r2SCAN predicts that interstitial H near the SiO₂/Si₀.₅Ge₀.₅(001) interface, with the Si₀.₅Ge₀.₅ strained to Si (Si₀.₅Ge₀.₅, 4.0 Å from interface 2, bonding to Si: 2 at charge +1, 1 at charge -1) (remark: one site in one model; its depth differs with its charge; the same calculation in HSE06 missed its lab check) has a transition level above valence band of Si0.5Ge0.5 (+1/-1) of 0.16 eV.